Simulation summary

formula & symmetry & system & method & remark & result \\
\hline
Ga$_{2}$SiSe & I-42d & (102) surface plane & r²SCAN & - & surface energy σ 0.78 J/m^2 \\
W$_{3}$TeSe$_{5}$ & Cm & (001) surface plane & r²SCAN+rVV10 & - & surface energy σ 0.18 J/m^2 \\
TaSrO$_{3}$ & Pnma & - & r²SCAN & - & magnetic moment 0.00 Bohr magnetons per atom \\
CsTiVW7Si18N36 & P-6m2 & - & r²SCAN & - & atomic volume 13.3 A^3/atom \\
HfAg$_{2}$I$_{2}$Cl$_{4}$ & P2/c & - & r²SCAN+rVV10 & - & shear modulus 6 GPa; modulus of elasticity in tension 16 GPa \\
Zr2Pb2C & P-3m1 & - & r²SCAN & the magnetic order is undecided & magnetic moment 0.06 Bohr magnetons per atom \\
MoTi$_{2}$C$_{2}$O$_{2}$ & P6$_{3}$/mmc & - & r²SCAN & - & ΔH$_{f}$ -1.70 eV/atom \\
Fe$_{2}$Th$_{2}$Cl & P6$_{3}$/mmc & - & r²SCAN & the magnetic order is undecided & maximum local magnetic moment 2.21 μB; saturation magnetization 0.00 T; absolute value of the spin polarization at E$_{F}$ 0.00 %; lowest energy among non-FM spin configurations, referenced to FM -1 meV per magnetic atom \\
Pt$_{7}$Y$_{16}$Ge$_{8}$ & Pm & - & r²SCAN & - & calculated density 7.66 g cm⁻³; energy above the convex hull of competing phases 37 meV/atom; E$_{coh}$ per atom 5.55 eV/atom; N(E$_{F}$) 0.31 per eV per atom \\
Re$_{2}$Mg$_{5}$N$_{8}$ & Pm & point defect $\mathrm{Cu_{i}}$ & r²SCAN & with one Mg atom pushed out of its site, may include the filling of a band & binding energy for single-Cu insertion -0.81 eV \\
La23PdO24(O2)12 & Pm & - & HSE06 & - & computed E$_{gap}$ 1.41 eV \\
HgV$_{4}$C$_{2}$ & P-3m1 & - & r²SCAN & - & bulk modulus B 180 GPa \\
M'-gadolinium tantalate & - & - & HSE06 & - & computed direct gap E$_{g}$^dir 6.08 eV; computed E$_{g}$ (with SOC) 5.63 eV \\
PtBa & P6$_{3}$/mmc & - & r²SCAN+rVV10 & - & bulk modulus B 58 GPa \\
Y3NiSn2 & Pnma & (101) surface & r²SCAN & on (101), next to Y & energy barrier for CH$_{4}$ dissociation from the molecularly adsorbed state (r²SCAN) 0.76 eV; energy barrier for dissociating gaseous CH$_{4}$ on the surface (r²SCAN) 0.54 eV; CH$_{4}$ dissociation TS energy (r2SCAN) 0.54 eV \\
TiFeSb & F-43m & - & r²SCAN & - & shear modulus 65 GPa; modulus of elasticity in tension 160 GPa \\